Computed values

Task: estimate the rev-vdW-DF2 result for the surface reaction CH2C(O)CHCO* + O* ⟶ CHC(O)CHCO* + OH* on the Rh(100) slab (remark: this method missed its lab check).
Answer: reaction barrier referenced to the separately adsorbed reactants 1.29 eV

Task: estimate the RPBE//rev-vdW-DF2 result for the reaction Ir(MeCp)(cod)* + O* → Ir(cod)* + cyclo[C(CH3)(O)CHCHCHCH]* on Ir(111) precovered with 5.0 O per nm² (1.61 nm² cell, cod: 1,5-cyclooctadiene) (remark: the barrier may be too high, as the path starts above the reactants' lowest state; the path may rise further; only an estimate, as no saddle converged).
Answer: reaction barrier referenced to the separately adsorbed reactants 2.78 eV

Task: estimate the r²SCAN+rVV10//rev-vdW-DF2 result for Ru(CH2CHCHCH2)(CO)3* + O* → Ru(CH2CHCHCH2)(CO)2* + CO2* on Ru(0001) predosed to 10.1 O per nm² (1.59 nm² of surface per periodic cell) (remark: the same calculation in rev-vdW-DF2 missed its lab check on clean surfaces' barriers; a ligand is bound by another atom than usual; the barrier may be too high, as the path starts above the reactants' lowest state; the barrier may be too low, as DFT didn't follow the whole path; a lower path may have been missed).
Answer: reaction barrier referenced to the separately adsorbed reactants 2.33 eV

Q: What does rev-vdW-DF2 give for the reaction MoH2Cp2* + O* → MoH2(Cp)* + cyclo[CH(O)CHCHCHCH]* on Mo(110) precovered with 11.4 O per nm² (1.75 nm² of surface per periodic cell) (remark: this method missed its lab check on clean surfaces' barriers; an adsorbate's ring lies on the surface, and has nearly left its metal; the layer rearranges into a lower form than its reference; the layer has a lower arrangement that the search missed; the barrier may be far too high, as the path may not begin at the reactant's lowest pose; the barrier may be too low, as DFT didn't follow the whole path; DFT didn't follow the whole path)?
A: The reaction barrier referenced to the separately adsorbed reactants is 2.12 eV.

Q: What does r²SCAN+rVV10//rev-vdW-DF2 give for the reaction Zr(CH3CH(CH2)CH3)Cp2Cl* + H* → ZrCp2Cl* + CH3CH(CH3)CH3* on Al-terminated D023-ZrAl3(110) (remark: the same calculation in rev-vdW-DF2 missed its lab check; the saddle is only one stage's, and another may be higher; DFT didn't follow the whole path)?
A: The reaction barrier referenced to the separately adsorbed reactants is 1.39 eV.